DFT-r2SCAN run on AuSb₆ in R-3 finished: volume = 27.2 Å³ per atom
r²SCAN+rVV10 run on germanium dibromide in P-3 finished: density = 4.27 g/cm³, cohesive energy = 2.90 eV/atom